formula & space group & case & functional & remark & result \\
\hline
gaseous SiCl2(SMe) & - & name: dichloro(methanethiolato)silicon & binary-encounter-Bethe (BEB) theory on G0W0 levels//ωB97X-D3(BJ) & not checked against measurements & total electron impact ionisation cross-section at 70 eV 17.0 Å²; total electron impact ionisation cross-section at 100 eV 16.0 Å²; total electron impact ionisation cross-section at 200 eV 12.1 Å²; total electron impact ionisation cross-section at 500 eV 6.84 Å²; total electron impact ionisation cross-section at 1000 eV 4.08 Å² \\
pristine (2×2) adatom–rest-atom Si(111) slab after HCl adsorption at 0.7 per nm² & - & cell area 1.53 nm² & r2SCAN+rVV10 & a rebuilt layer, which a real surface needn't reach & Q$_{Bader}$ (mean) of added Cl bound to 1 Si -0.78 e; mean Cl-Si bond distance for added Cl coordinated to 1 Si 2.089 angstrom \\
crystalline BP (F-43m) containing 3.12 Be_B impurities per hundred B sites (1.3×10²¹ cm⁻³) & - & periodic neutral impurities, r2SCAN lattice of the undoped host, spin-orbit coupling neglected & r²SCAN & not checked against measurements & depth of the Fermi level below the VBM (pristine host, same hole density, compensating jellium) 0.357 eV \\
TS3 structure on the aqueous-phase pathway for Ti–O scission of Ti(OH)$_2$F-OTi(OH)$_3$ (a molecular model of TiO$_2$) by the HF$_2$⁻ anion & - & 3 further explicit waters, etchant at 1 mol/L, a path on which the metal first binds the new group; at this point: Ti-O breaks & B3LYP-D4/C-PCM & - & Ti–O_LG distance (LG: leaving group) 3.294 angstrom; magnitude of the imaginary wavenumber 45 1/cm \\
bare TiO$_2$ anatase (101) surface & - & O atom (bonded to O, and to Ti of the surface) of intact adsorbed O3, at a coverage of 0.86/nm² & r2SCAN+rVV10 & - & bond distance R(O–O) 1.29 angstrom; distance from adsorbate O to the bonded surface Ti atom 2.33 angstrom; height relative to the topmost heavy atom of the surface before adsorption 1.4 angstrom \\
wurtzite aluminum nitride & No. 186 & nearest-neighbor Mg$_{Al}$–Mg$_{Al}$ pair, charge 0, spin 1, about Cs symmetry, nucleus: Mg with 4 N at 1.99 to 2.19 Å, part of the defect, 2.19 Å from the atom with the most spin & HSE06 & the isotropic part lacks core polarization & isotropic HFCC of magnesium-25 3.79 MHz; anisotropic ²⁵Mg hyperfine coupling constant b (A∥ = a + 2b) -0.96 MHz \\
HZO & No. 2 & Li$_{Zr}$, ordered phase of the alloy & r2SCAN with HSE06 band edges + a polaron self-interaction correction & an unsure finite-size correction; a charge may not be stable; such peaks were too low in GaN & photoluminescence peak energy for radiative recombination of a conduction-band electron with the defect in charge state -2 2.52 eV \\
gas-phase reaction WOF$_4$ + HBr → WOBrF$_3$ + HF & - & - & ωB97X-D3(BJ) & - & r(W–Br) for the bond formed in the first product 2.42 angstrom; Mayer bond order of the new W-Br bond in the first product 1.12; Hirshfeld charge of W in the first product 0.89 e; r_H–F (new bond in product 2) 0.93 angstrom; Mayer's bond order for the new hydrogen-fluorine bond in the second-listed product 0.97 \\
In-Ga-Zn oxide (amorphous, 3:2:1 metal atomic ratio) & - & In atom (with a share of the trapped electrons; neighbours O at 2.12, 2.21, 2.22 and 2.34 Å; H at 2.11 Å; nearest metal Ga at 2.53 Å; 1.82 Å from the defect) at an O vacancy holding one H (charge -1; as H on metal; the missing O was bonded to 2 In and 1 Ga; nearest metals Ga at 1.7 Å, In at 1.8 Å, In at 2.2 Å, Ga at 3.1 Å and Ga at 3.4 Å) & LAK on r2SCAN geometries & such values missed their lab check, which had only other elements; a learned potential made the glass; it may ionize in a larger cell; metals trap two of the electrons, and in HSE06 such forms are almost never as stable as charge +1 & C_Q (e²qQ/h) of ¹¹⁵In -309 MHz; electric field gradient asymmetry parameter 0.65 \\
Ga–P bond cleavage in Ga(OH)$_2$(H$_2$O)-PH$_2$ (a cluster model of GaP) by H$_3$PO$_4$ in aqueous solution & - & 6 additional explicit H₂O, etchant at 1 mol L⁻¹, path starting with binding of the new group at the metal center & PBE0-D3(BJ)/SMD//B3LYP-D4 & this method missed its lab check; includes the metal's uptake of water; the metal may hold too few waters & relative Gibbs energy of the pre-reactive complex (25 °C, separated reactants as zero) -30.3 kJ mol⁻¹; first transition-state free energy referenced to the reactants at infinite separation (gallium–oxygen bond formation, 25 °C) 3.3 kJ mol⁻¹; G(first intermediate) − G(separated reactants) at 25 °C (intermediate with the bond intact and a new non-water group on the metal) -36.1 kJ mol⁻¹; ΔG(separated reactants → TS2) at 25 °C (H transfer) 19.7 kJ mol⁻¹; ΔG of the second intermediate vs. separated reactants (bond intact, new ligand other than H2O on the metal, 25 °C) -13.8 kJ mol⁻¹; product-complex free energy at 25 °C, referenced to the free reactants -24.7 kJ mol⁻¹ \\
amorphous In-Ga oxide (In:Ga = 1:1) & - & O atom (neighbours Ga at 1.92 Å (which has 6 O), In at 2.03 Å (4 O), In at 2.20 Å (6 O); 3.03 Å from the defect) at an O vacancy (charge 0; the missing O was bonded to 1 In and 2 Ga; nearest metals In at 1.3 Å, Ga at 1.6 Å, In at 3.5 Å, Ga at 3.5 Å and Ga at 3.5 Å), 1 eV broadening, energy scale calibrated to ZnO's measured peak & r2SCAN with a full core hole & such values missed their lab check; a learned potential made the glass; includes a lasting rearrangement of the glass & leading-edge position of the O K-edge XAS at σ$_{abs}$ = 0.25 Mb 530.48 eV; center of gravity of the O K-edge absorption from 528 to 548 eV 538.42 eV; X-ray absorption peak energy E$_p$ (O K edge, 1st of 4 peaks) 531.1 eV; O K-edge NEXAFS peak energy (2nd peak out of 4) 534.0 eV; photon energy at the 3rd of 4 O K-edge absorption maxima 540.7 eV; photon energy of the 4th of 4 absorption maxima at the oxygen K edge 543.8 eV \\
gas-phase reaction MoOClI$_3$ + HI → MoOI$_4$ + HCl & - & - & ωB97M-V//ωB97X-D3(BJ) & - & Eckart tunneling correction factor for the highest transition state at 100 °C 1.1; Eckart tunneling correction factor for the highest transition state at 200 °C 1.1; Eckart tunneling correction factor for the highest transition state at 300 °C 1; Eckart tunneling correction factor for the highest transition state at 400 °C 1 \\
CH$_3$CH(CH$_3$)OH* → CH$_3$CH(CH$_2$)OH* + H*, Ir(111), 2.5 Me-amd nm⁻² precoverage & - & 1.61 nm² cell, Me-amd: N,N'-dimethylacetamidinate & RPBE//rev-vdW-DF2 & any barrier to entering the layer is left out & E$_{TS}$ − E(gas-phase reactant) 1.67 eV \\
Sn–O bond cleavage in Sn(OH)$_3$-OSn(OH)$_3$ (a cluster model of SnO$_2$) by H$_3$PO$_4$ in aqueous solution & - & 6 additional explicit H₂O, etchant at 1 mol L⁻¹, path starting with binding of the new group at the metal center & r2SCAN-D4/SMD//B3LYP-D4 & this method missed its lab check; includes the metal's uptake of water; the metal may hold too few waters; forms with a further bridge, which can be much lower, were left out & relative Gibbs energy of the pre-reactive complex (25 °C, separated reactants as zero) -137.5 kJ mol⁻¹; first transition-state free energy referenced to the reactants at infinite separation (tin–oxygen bond formation, 25 °C) -88.2 kJ mol⁻¹; Gibbs free energy of the intermediate (bond intact, new non-water ligand on the metal) relative to the separated reactants at 25 °C -141.3 kJ mol⁻¹; Gibbs energy of the second transition state relative to the separated reactants, Sn–O forms and Sn–O breaks, 25 °C -79.5 kJ mol⁻¹; product-complex free energy at 25 °C, referenced to the free reactants -122.6 kJ mol⁻¹ \\
amorphous HfO$_2$ film with TiN(111) top and bottom electrodes and 5.2 × 10¹⁴ cm⁻² of extra oxygen & - & Hf atom (bonded to 6 O at 2.08 to 2.22 Å; 2.9 Å into the amorphous HfO2 from the electrode's outer plane) in a stack & PBEsol ΔSCF on r2SCAN geometries & atoms' shifts narrowly missed their lab check; one small model of the interface; the stack has a lower, rebuilt form; a final state screened by an electron from the metal, up to 1 eV under the poorly screened one; the oxide's binding energies are probably too high & Hf 4f chemical shift with respect to HfF$_4$ vapour (solid's binding energy from the Fermi level, vapour's from the vacuum level) -8.23 eV \\
H loss from adsorbed HCHO to give HCO* and H* on Rh(111) after preadsorption of 1.9 C5H5 per nm² & - & A = 1.57 nm² & optB88-vdW//rev-vdW-DF2 & the same calculation in rev-vdW-DF2 missed its lab check on clean surfaces' barriers; the clean surface's cell may differ in width & ΔE$_{TS}$ relative to the clean surface (gas-phase reference for both) -0.06 eV \\